Simulation summary

[PET-OMat-S (machine-learned potential)] Pd3Se4 (space group C2/m): ΔHf = -0.29 eV per atom
[r²SCAN] MgY2Te4 (space group C2/m): ΔHf = -1.50 eV per atom
[TM] ScHf2Si2 (space group P4/mbm) (remark: doubtful: it includes the strain energy of another functional's geometry): ΔHf = -0.86 eV per atom
[r2SCAN+D3(BJ)] Rh4Zn3Sb (space group I4/mmm): ΔHf = -0.53 eV per atom
[r²SCAN] HfPt2 (space group I4/mmm): ΔHf = -1.11 eV per atom
[vdW-DF-cx] LiNb3O8 (lithium triniobate) (space group P21/c): ΔHf = -2.90 eV per atom
[mBEEF] BaLa2Co (space group P-3m1) (remark: doubtful: it includes the strain energy of another functional's geometry): ΔHf = -0.05 eV per atom
[DFT-LDA] ordered ZnS0.25Te0.75 (space group Cm) (remark: doubtful: it includes the strain energy of another functional's geometry): ΔHf = -0.47 eV per atom
[GGA-PBEsol] PdSnTeSe3 (space group P21): ΔHf = -0.22 eV per atom
[PET-OMat-S (machine-learned potential)] ordered Pt3Si0.75Ge0.25 (space group Cm): ΔHf = -0.46 eV per atom
[GGA-PBEsol] HfZr2Fe (space group Cmc21): ΔHf = -0.16 eV per atom
[r²SCAN] Y6Rh5Cu (space group Cmmm): ΔHf = -0.78 eV per atom